Computed values

With r2SCAN molecular dynamics, we obtain for the recoil ejection of Cl from the surface of a-InGaZnO4 with OH (reconstructed) + 0.9 HCl nm⁻² (primary knock-on atom Cl in the topmost position, 1 Cl–In bond to the slab, directed along the normal toward vacuum, 1.16 nm² cell, 0 K) (remark: not checked against measurements; a learned potential made the glass) an outward kinetic energy of the emitted chlorine atom far from the surface, estimated for a recoil of 5.082 eV of 0.36 eV and an outward kinetic energy of the emitted chlorine atom far from the surface, estimated for a recoil of 6.229 eV of 1.51 eV.